Calculated properties

clean In<sub>0.5</sub>Ga<sub>0.5</sub>As(110) slab, N atom (bonded to 2 H and N) of intact adsorbed N2H4, surface coverage 0.69 nm⁻² / HSE06 ΔSCF on r2SCAN+rVV10 geometries (remark: not checked against measurements; the alloy is an ordered stand-in) / N 1s binding energy minus that of N bonded to 2 H and N in gaseous N<sub>2</sub>H<sub>4</sub>: -1.25 eV
oxygen at an interstitial site near the junction of orthorhombic-phase HfO<sub>2</sub>(100) and amorphous SiO<sub>2</sub>, 0.1 Å into the orthorhombic HfO2 from interface 1, bonded to 1 Hf + 1 O at charge +1, bonded to 1 Hf + 1 Si at charge -2 / TASK (remark: one site in one model; the same calculation in HSE06 missed its lab check) / spacing of the (q/q−1) and (q+1/q) charge transition levels, U_eff = ε(q/q−1) − ε(q+1/q), at q = 0: 0.36 eV / spacing of the (q/q−1) and (q+1/q) charge transition levels, U_eff = ε(q/q−1) − ε(q+1/q), at q = -1: -1.14 eV
inverse spinel zinc orthostannate (P4<sub>1</sub>22, no. 91), Sn-site Ni (Ni<sub>Sn</sub>), using elemental reference phases for the atomic chemical potentials / HSE06 (remark: a hybrid suits this metal reservoir poorly; not checked against measurements) / defect formation energy at mid-gap: 3.33 eV / stable charge state q at midgap E<sub>F</sub>: 0.00 e / E<sub>form</sub> at the VBM (q = +2): 2.25 eV / E<sub>form</sub> at the VBM (q = 0): 3.33 eV / E<sub>form</sub> at the VBM (q = -1): 5.03 eV / E<sub>form</sub> at the VBM (q = -2): 7.39 eV
Ni(CH<sub>2</sub>CHCH<sub>2</sub>)(CH<sub>2</sub>CCH<sub>2</sub>)–H bond-breaking step Ni(CH<sub>2</sub>CHCH<sub>2</sub>)<sub>2</sub>* → Ni(CH<sub>2</sub>CHCH<sub>2</sub>)(CH<sub>2</sub>CCH<sub>2</sub>)* + H* on Ni-terminated δ-Ni<sub>2</sub>Si(100) (b < a < c) with 4.8 I nm⁻² preadsorbed, lateral cell area: 1.05 nm² / optB88-vdW//rev-vdW-DF2 (remark: the same calculation in rev-vdW-DF2 missed its lab check on clean surfaces' barriers; the barrier may be too high, as the path starts above the reactants' lowest state; the layer rearranges into a higher form than its reference, and a lower one may exist) / TS energy vs. gas-phase reactant: 0.57 eV
alpha-Al2O3 (R-3c), Mo on Al's site, net spin 3 μB at charge 0 and 2 μB at charge -1 / r2SCAN (remark: the carrier changes its orbital on the way; such barriers missed their lab check, and real ones can be far lower) / electron capture barrier from Marcus theory (initial charge state 0): 0.00 eV
amorphous SiO2 with 4.1 OH per nm², O atom (bonded to H, and to Si of the surface; donating an H bond to O) of intact adsorbed OH, coverage 0.69 per nm² / r2SCAN on r2SCAN+rVV10 geometries (remark: one small patch, and a learned potential made the glass; the surface is metastable, as it has a lower form; a bond of the surface opens) / ground-state Bader charge of O: -1.51 e / Bader charge of O with the core hole (hole charge included): -1.01 e / number of electrons gained by the adsorbate on core-hole formation from Bader analysis, which overestimates the charge transfer: 0.21
transition state of the gas-phase ligand exchange Rh(EtCp)(chd) + Al(CH3)3 → Rh(CH3)(chd) + Al(EtCp)(CH3)2, singlet path, step 1 of 2; chd: 1,3-cyclohexadiene / ωB97X-D3(BJ) / magnitude of ν<sub>imag</sub>: 117 cm^-1 / net Hirshfeld charge on the first reactant moiety: 0.28 e
table salt (Fm-3m, no. 225), pure shear stress on the (001) plane in the [110] direction / r2SCAN / minimum Na–Cl distance at maximum stress among atoms that are neighbors in the unstrained crystal: 2.78 Å / length of the longest original Na–Cl bond at the stress maximum: 2.98 Å
gaseous Co(iPr-amd), name: (N,N'-diisopropylacetamidinato)cobalt / G0W0@ωB97X-D3(BJ)//ωB97X-D3(BJ) (remark: not checked against measurements) / IE of occupied level 1, numbered from the top with degenerate levels merged: 6.0 eV / IE of occupied level 2, numbered from the top with degenerate levels merged: 6.3 eV / IE of occupied level 3, numbered from the top with degenerate levels merged: 6.8 eV / IE of occupied level 4, numbered from the top with degenerate levels merged: 7.0 eV / IE of occupied level 5, numbered from the top with degenerate levels merged: 7.2 eV / IE of occupied level 6, numbered from the top with degenerate levels merged: 7.3 eV
initially bare Ir(100), after adsorbing 13.6 Cl per nm², reaction 1/2 Cl2(g) → Cl(surface), 1.18 nm² cell / RPBE//r2SCAN+rVV10 (remark: r2SCAN+rVV10 missed its lab check; a rebuilt layer, which a real surface needn't reach) / integral reaction energy at this coverage, averaged from zero coverage: -0.92 eV / mean reaction energy between 10.2 nm⁻² and this coverage: -0.27 eV
aluminum nitride, H–Ca defect pair (H<sub>i</sub>–Ca<sub>Al</sub>), net spin moment: 1 μB for charge +1, 0 μB for charge 0 / DD-r2SCAN (remark: such values missed their lab check) / free-to-bound emission linewidth at 0 K (electron capture in charge state +1): 0.57 eV
gas-phase protolysis Rh(hfac)(CO)2 + (CH3)2NNH2 → Rh(CH3N(CH3)NH)(CO)2 + Hhfac, Hhfac: hexafluoroacetylacetone (enol), hfac: hexafluoroacetylacetonate / transition-state theory with Eckart tunneling on PBE0-D3(BJ)//ωB97X-D3(BJ) (remark: the same calculation in ωB97M-V missed its lab check on rates; a lower saddle may exist; one step's saddle wasn't found in DFT) / log10 k<sub>HPL</sub> at 100 °C (k in cm³/molecule/s): -22.2 / log10 k<sub>HPL</sub> at 200 °C (k in cm³/molecule/s): -20.8 / log10 k<sub>HPL</sub> at 300 °C (k in cm³/molecule/s): -19.9 / log10 k<sub>HPL</sub> at 400 °C (k in cm³/molecule/s): -19.3
H<sub>2</sub>O<sub>2</sub>/F⁻ oxidation of the Si-Si bond in the silicon cluster model Si(SiH<sub>3</sub>)<sub>2</sub>F-SiH<sub>3</sub>, in water, microsolvated by 3 additional waters, 1 M etchant with its components preassociated, oxidation via a stepwise route / B3LYP-D4/C-PCM (remark: this method missed its lab check) / free energy difference at 25 °C between the two points that fix the ωB97M-V barrier (upper minus lower): 33.3 kJ mol⁻¹
wurtzite-phase Al<sub>0.86</sub>Sc<sub>0.14</sub>N (0001) layer between two grounded N-terminated WN (0001) contacts, t = 8 cation planes, ordered alloy with the scarcer cation in zigzag chains, WN (NiAs structure) with in-plane lattice set to the film's, abrupt interfaces, single ferroelectric domain, plane index counted from the interface P is directed away from / r2SCAN+rVV10 (remark: not checked against measurements; an electrode reconstructed) / out-of-plane polar offset Δz(cation–anion) at cation plane 7: 0.56 Å / out-of-plane polar offset Δz(cation–anion) at cation plane 8: 0.61 Å
amorphous gallium zinc oxide with an atomic Ga:Zn ratio of 2:1, O atom (bonded to 2 Ga and 1 Zn; 3.11 Å from the defect) at an O vacancy with one H 4.1 Å away (charge -1; as H on metal; the missing O was bonded to 2 Ga and 1 Zn; the metals nearest to the vacant site are Zn at 1.3 Å, Ga at 1.4 Å, Ga at 2.5 Å, Ga at 3.3 Å and Ga at 3.7 Å) / r2SCAN (remark: such values missed their lab check; a learned potential made the glass; metals trap two of the electrons; includes a lasting rearrangement of the glass) / electric quadrupole coupling constant C_Q of the O-17 nucleus: 5.43 MHz / η<sub>Q</sub>: 0.51
cleavage of the Al–O bond by H2O2 (O–O bond retained) in water for the AlCl2(H2O)-OAl(OH)2(H2O) cluster model of Al2O3, 3 further explicit waters, etchant at 1 mol/L, a path on which the metal first binds the new group / ωB97M-V/SMD//B3LYP-D4 (remark: this method missed its lab check; the change with temperature is unreliable; the metal has fewer neighbors than in many solids, so may react far more easily than its film; the metal may hold too few waters; ωB97M-V's barriers on metals are below measured ones; forms with a further bridge, which can be much lower, were left out) / ΔG‡(80 °C, largest rise from reactants or any earlier minimum): 53.1 kJ mol⁻¹ / log10 of the reaction rate per bond in 1/s from the Eyring equation at 80 °C with 1 M etchant: 5.0